Calculations on the gas-phase protolysis Cu(iPr-amd) + CH3CH(CH3)OH → Cu(CH3CH(CH3)O) + HiPr-amd (HiPr-amd: N,N'-diisopropylacetamidine, iPr-amd: N,N'-diisopropylacetamidinate) with collision-limit rate theory on r2SCAN-D4//ωB97X-D3(BJ) (remark: the same calculation in ωB97M-V missed its lab check on rates; no saddle was found, and the real rate may be far lower; the pair may be trapped as a complex) yield a log10 rate constant (upper bound, cm3 molecule-1 s-1, 100 °C, high-P limit) of -15.3, a log10 rate constant (upper bound, cm3 molecule-1 s-1, 200 °C, high-P limit) of -14.0, a log10 rate constant (upper bound, cm3 molecule-1 s-1, 300 °C, high-P limit) of -13.1 and a log10 rate constant (upper bound, cm3 molecule-1 s-1, 400 °C, high-P limit) of -12.5.

Calculations on HfS2 (P-3m1) with 11.1% Ta substitution for Hf (1.7×10²¹ cm⁻³) (bulk layered crystal, periodic array of neutral dopants, at the undoped r2SCAN+rVV10 lattice, no spin-orbit coupling) with HSE06 on r2SCAN+rVV10 geometries (remark: not checked against measurements; unreliable, as the coarse k-mesh may polarize the carriers falsely; its carriers are neither clearly free nor bound) yield a VBM spin splitting (minority − majority) of 0.011 eV.

Calculations on the reaction 1/3 [CuCl]3(g) + 1/2 H2O(g) → Cu(s) + 1/4 O2(g) + HCl(g) with rev-vdW-DF2 (remark: this method missed its lab check, putting depositions too far uphill) yield a reaction energy from total electronic energies of 0.98 eV, a Gibbs free energy change at 200 °C for gaseous reactants and products each at 1 bar of 0.70 eV, a Gibbs free energy change at 300 °C for gaseous reactants and products each at 1 bar of 0.66 eV and a Gibbs free energy change at 400 °C for gaseous reactants and products each at 1 bar of 0.62 eV.

Calculations on nickel at an interstitial site in α-molybdenum ditelluride with r2SCAN+rVV10 with HSE06 band edges (remark: a lower state may be missing; such peaks were too low in GaN) yield an emission peak energy for radiative electron capture in charge state +1 of 0.83 eV.

Calculations on the aqueous cleavage of the Ge-H bond of GeF3-H by F⁻ (3 further explicit waters, etchant at 1 mol/L, associative path) with DLPNO-CCSD(T)/CBS//B3LYP-D4 plus ωB97M-V/SMD solvation (remark: this method missed its lab check; ωB97M-V's barriers for Ge and SiGe are far above those from measured etch rates) yield a common logarithm of the transition-state theory (TST) rate per bond per second in 1 molar etchant at 25 °C of -7.3.

With CCSD(T)//ωB97X-D3(BJ), we obtain for the gas-phase dissociation AlCl2(OCH2CF3) → AlCl2 + OCH2CF3 (remark: not checked against measurements) a ΔE_diss(0 K) of 5.15 eV.

Calculations on Mn at the coincidence interface of Rh(111) with N-terminated WC-type TaN(0001) (one solute atom per 1.00 nm², matched at 16:13 surface cells, rotated by 13.9°, TaN strained by 1.5% and 1.5%) with r2SCAN (remark: this method missed its lab check; an idealized interface, with no sites tried inside the TaN; the host has moments that may be an artifact; the fracture surfaces are metastable) yield a Rice-Wang change in work of separation per solute atom, solute on the Rh fracture surface (negative if embrittling) of 0.41 eV and a change in the Griffith work of interfacial separation due to the solute (solute on the Rh fracture surface) of 0.07 J m-2.

Calculations on hydrogen at an interstitial site paired with an aluminum-on-silicon substitution in hafnon (hafnium orthosilicate) (charge -1, spin 1/2, about C1 symmetry, nucleus: O with 1 Si at 1.64 Å and 2 Hf at 2.15 to 2.19 Å, 2.1 Å from the atom with the most spin) with r2SCAN on HSE06 geometries (remark: this charge is never the stable one; in a test radical the isotropic part was over 25% off the all-electron value) yield an isotropic ¹⁷O HFCC of -38.2 MHz and a ¹⁷O anisotropic hfi parameter (A∥ − a)/2 of -9.24 MHz.

With transition-state theory on rev-vdW-DF2 on r2SCAN+rVV10 geometries, we obtain for one H2O molecule in GeO2 in the amorphous state (remark: not checked against measurements; a learned potential made the glass; may hold only below about 10^-1 Pa; uncertain by an order of magnitude or more; a real film may be far more permeable; in some cells what the saddle joins is unconfirmed, or one of the path's saddles is unconfirmed, so the barrier may be too low, or a lower path may be missing, or the gas only turns or shifts at the saddle) a log₁₀[P/(mol m⁻¹ s⁻¹ Pa⁻¹)] for the dilute gas at 25 °C, 5-cell median of -16.9.

With HSE06 ΔSCF, we obtain for an O atom (bonded to 3 Al at 1.80 to 2.06 Å; 5.1 Å from the defect's centre; 3.2 Å into the amorphous Al2O3 from the interface) at an O vacancy (charge 0; 1.2 Å into the amorphous Al2O3 from the interface) in a stack of a-Al2O3/a-InGa3Zn2O8 stack (remark: atoms' shifts narrowly missed their lab check; one small model of the interface; includes a wider rearrangement of the stack; atoms move off their sites) a core-level shift (CLS) of O 1s from its mean binding energy inside the pristine (defect-free) amorphous Al2O3 of -0.03 eV.

With ωB97M-V//r2SCAN+rVV10, we obtain for the reaction Hf(dmae)2* + 2 F* → Hf vacancy + HfF2(dmae)2(g) (dmae = 2-dimethylaminoethoxide) at a top Hf atom (originally bonded to 6 F; already out on the surface, 6.3 Å from its lattice site) on F-terminated m-HfO2(-111) (18.3 F nm⁻²) (in a rebuilt form of the surface, 1.31 nm² cell) (remark: not checked against measurements; includes a rearrangement of the surface; the last uptake includes an O atom's return to its site; the surface has many rebuilt forms, and lower ones may exist; the surface is metastable, as it has a lower form) an E_des(etch product) of 3.97 eV.

Calculations on an O atom (bonded to 1 Hf at 2.06 Å and 3 W at 2.08 to 2.19 Å; 2.9 Å from the defect's centre; 1.3 Å outside the electrode's outer plane) at C on O's site (1.5 Å outside the electrode's outer plane) in a stack of monoclinic-phase HfO2(010) capacitor with W(110) electrodes and 5.6 excess O atoms per nm² with r2SCAN ΔSCF (remark: atoms' shifts narrowly missed their lab check; one small model of the interface) yield an E_B(O 1s, with defect) − E_B(O 1s, same atom without defect) of 0.11 eV.

Calculations on the reaction H2* → 2 H* on Si-terminated tetragonal WSi2(112) precovered with 8.0 Cl per nm² (1.24 nm² cell) with RPBE//rev-vdW-DF2 (remark: the surface itself rearranges; the layer rearranges into a lower form than its reference; the layer has a lower arrangement that the search missed; may include a further rebuilding of the surface; the products may have a lower form, or attract; the saddle is mainly another motion than the bond's breaking) yield a transition-state energy relative to the separately adsorbed products of 0.43 eV.

With r2SCAN, we obtain for an H atom (neighbours Zn at 1.70 Å (which has 3 O), Zn at 1.89 Å (2 O); nearest O at 2.78 and 2.85 Å) at an O vacancy holding one H (charge -1; as H on metal; the missing O was bonded to 1 In and 3 Zn; nearest metals Zn at 1.5 Å, Zn at 1.9 Å, In at 2.2 Å, Zn at 2.7 Å and Zn at 2.9 Å) in amorphous In-Zn oxide (In:Zn = 1:3) (remark: such values missed their lab check, which had only other elements; a learned potential made the glass; it may ionize in a larger cell; metals trap two of the electrons, and in HSE06 such forms are almost never as stable as charge +1) a ²H C_Q of 0.052 MHz and a η (EFG) of 0.20.

Calculations on the etch step *OH + *OH → *O + H2O(g) (H2O forming from OH and a neighbouring OH; once the site has reacted with 2 HBr) on bare SnO2 rutile (110) (1.29 nm² cell) with rev-vdW-DF2//r2SCAN+rVV10 (remark: not checked against measurements; includes a rearrangement after desorption; sensitive to the slab's thickness) yield a desorption energy E_des of the volatile product of 0.72 eV.

With PBEsol, we obtain for Mo on W's site next to P on Se's site in 2H-WSe2 (space group P63/mmc) (2H polytype, at the measured lattice, charge -1, Cs symmetry, local vibrational mode: the 2nd highest of 4) a harmonic wavenumber ν̃ of 333 cm⁻¹.

Calculations on Hf0.5Zr0.5O2:(Al,H) in the polar Pca2₁ phase, 6.25% cation-site Al and 3.12% anion-site H (stress-free, one quasi-random Hf15Zr15Al2O62H2 cell, lowest unconstrained path found for polarization reversal in 32 formula units) with r2SCAN+rVV10 (remark: not checked against measurements) yield an energy barrier to polarisation reversal, ΔE_b of 42.3 meV per formula unit.

With RPBE//rev-vdW-DF2, we obtain for CH3CH(CH3)OH* → CH3CH(CH3)O* + H* on Ir(111) precovered with 1.9 hfac nm⁻² (1.61 nm² cell, hfac: hexafluoroacetylacetonate) (remark: the clean surface's cell may differ in width) a change in transition-state energy from the clean surface, with both energies relative to the gas of 0.38 eV.

Calculations on an O atom (bonded to 1 In, 1 Ga and 2 Zn; 3.60 Å from the defect) at an O vacancy holding one H (charge -1; as H on metal; the missing O was bonded to 1 In and 3 Zn; nearest metals Zn at 1.7 Å, In at 1.8 Å, Zn at 2.2 Å, Zn at 2.5 Å and Zn at 3.5 Å) in amorphous In-Ga-Zn oxide (In:Ga:Zn = 1:1:2) with r2SCAN (remark: not checked against measurements; a learned potential made the glass; it may ionize in a larger cell; metals trap two of the electrons, and in HSE06 such forms are almost never as stable as charge +1; without the cell's charged background, about 0.2 eV higher per unit of positive charge; with the core hole its sign may differ) yield an initial-state O 1s core-level binding energy shift relative to the O average in the defect-free film of 0.33 eV and an initial-state chemical shift of the O 1s XPS binding energy from the same atom's defect-free value of 0.15 eV.

Calculations on the reaction Zr* + 4 F* + 2 HCOOH(g) → ZrF2(HCOO)2(g) + 2 HF(g) at the added Zr atom (originally bonded to 6 F) on β-ZrF4(100) slab with one ZrF4 unit added (1.54 nm² cell) with r2SCAN+rVV10 (remark: this method missed its lab check on which materials etch) yield an overall reaction energy per atom removed of 2.42 eV.

Calculations on Si3H8* → SiH3SiH2* + SiH3* over NiSi(111) terminated by Ni and Si, acac precoverage 1.9 nm⁻² (1.54 nm² cell, acac: acetylacetonate) with r2SCAN+rVV10//rev-vdW-DF2 (remark: not checked against measurements; an adsorbed state may be short-lived) yield a reaction energy relative to isolated adsorbed species, without coadsorbate interactions of -1.37 eV.

Calculations on CH2C(CH)N adsorbed on Al/Cu-terminated θ-CuAl2(101) with rev-vdW-DF2 yield a minimum adsorbate–surface C–Cu distance of 1.99 Å, a minimum adsorbate–surface C–Al distance of 2.10 Å, a minimum adsorbate–surface N–Al distance of 1.91 Å, an adsorbate C–H bond length of 1.10 Å, a length of the longest C-C bond within the adsorbed species of 1.45 Å and an adsorbate C–N bond length of 1.40 Å.

With PBEsol on rescaled r2SCAN geometries, we obtain for chlorine at an interstitial site in ZrB2 (zirconium diboride) (space group P6/mmm) (under 1 bar each of HCl and H2, if no compound forms) (remark: not checked against measurements) a log₁₀ c_eq (dissolved Cl atoms per host atom, T = 100 °C) of -163.7, a log₁₀ c_eq (dissolved Cl atoms per host atom, T = 400 °C) of -93.2 and a log₁₀ c_eq (dissolved Cl atoms per host atom, T = 800 °C) of -60.4.

With r2SCAN, we obtain for an oxygen–hafnium divacancy in monoclinic hafnia (on the O site with 3 Hf neighbours at a mean 2.08 Å, net spin 0 μB at charge 0 and 1 μB at charge -1, in a metastable form at charge 0) (remark: one charge is never the lowest (negative U); one vibration describes it poorly; such values missed their lab check) a ħΩ (charge 0, 0/-1 configuration coordinate) of 38 meV and a ħΩ (charge -1, 0/-1 configuration coordinate) of 31 meV.

Calculations on hydrogen at an interstitial site paired with a lanthanum-on-zirconium substitution in ZrSiO4 (zirconium orthosilicate) (space group I4_1/amd) (charge -1, spin 1/2, about C1 symmetry, nucleus: Zr with 8 O at 2.15 to 2.36 Å, with the most spin) with r2SCAN on HSE06 geometries (remark: this charge is never the stable one) yield a spin density integrated over the atom's Voronoi cell of 0.652 electrons.

With PBEsol ΔSCF on HSE06 geometries, we obtain for a Hf atom (bonded to 5 O at 1.96 to 2.32 Å and 1 N at 2.31 Å; bonded to the added N; 0.5 Å into the amorphous HfO2 from the interface) at an O vacancy with added N (charge +2; spin moment 1 μB; 0.6 Å into the amorphous HfO2 from the interface) in a stack of amorphous HfO2 on amorphous InGaZn4O7 (remark: atoms' shifts narrowly missed their lab check; one small model of the interface; the mean of any spin-split line; includes a wider rearrangement of the stack; the frozen core made Hf's shifts 21% too large in test molecules) a core-level shift (CLS) of Hf 4f from its mean binding energy inside the pristine (defect-free) amorphous HfO2 of -0.14 eV.

With HISS, we obtain for a Ga DB (As_3 back-bonds) with added Cl near the Al2O3/In0.5Ga0.5As(110) interface (1.1 Å into the In0.5Ga0.5As from interface 1, the upper (110) face of In0.5Ga0.5As against Al2O3) (remark: one site in one model; shallow levels aren't counted; a lower structure may be missing; the passivant also bonds to other atoms) a stable charge state across the In0.5Ga0.5As band gap of 0.00 e.

Calculations on the Mo((CH3)3CN)2(N(CH3)2)2/NH3 thermal ALD process for Mo on Mo(110) (doses: 10 Pa for 2 s then 100 Pa for 10 s, with 5 s purges) with a mean-field microkinetic model on RPBE//rev-vdW-DF2 (worse than guessing on published processes) (remark: this model missed its lab check; the model has no sink for the precursor's carbon, so any that stays limits growth; saturation is unsure, as dense layers rebuild the surface; no growth of Mo, with solid Mo2C favoured; that may be false, as this functional puts deposition too far uphill) yield a net Mo growth per cycle at 300 °C of 0.00 atoms/nm².

Calculations on ZnO (zinc(II) oxide) (space group P6_3mc) (wurtzite structure, in tension along [10-11], other stresses relaxed) with PBEsol (remark: not checked against measurements) yield an engineering strain at the peak of the tensile stress–strain curve of 19.3 %.

With r2SCAN with HSE06 band edges, we obtain for a palladium-on-gallium substitution in ordered Ga0.75Al0.25P (space group P-43m) (an ordered alloy) (remark: less sure for a partly filled d or f shell) a donor level (+/0) above E_v of 0.46 eV, a donor ionization energy (+/0) of 1.83 eV, an acceptor ionization energy (0/−) of 1.09 eV, an acceptor level (0/−) below E_c of 1.20 eV, a double acceptor level (−/2−) above E_v of 1.43 eV and a double acceptor level (−/2−) below E_c of 0.86 eV.

With HISS, we obtain for an antimony-on-yttrium substitution in cubic yttria (on the Y site with 6 O neighbours at a mean 2.28 Å, net spin 0 μB at charge 0 and 1 μB at charge -1, in a metastable form at charge 0) (remark: one charge is never the lowest (negative U)) a configuration-coordinate difference ΔQ between the q = 0 and q = -1 equilibrium geometries of 6.10 amu^½ Å and a max. atomic displacement, 0/-1 of 0.72 Å.

Calculations on the fifth transition state in the aqueous cleavage of the Si-N bond of SiF3-N(SiH3)2 (a cluster model of silicon nitride) by acetic acid (3 further explicit waters, etchant at 1 mol/L, associative path; at this point: Si-N breaks and H transfer) with ωB97M-V/SMD//B3LYP-D4 yield a bond order (Wiberg) of the Si–N linkage to the departing fragment of 0.04, a charge of the central Si in Knizia's intrinsic atomic orbital scheme of 2.02 e and a net atomic charge of the leaving N from IAO population analysis of -1.17 e.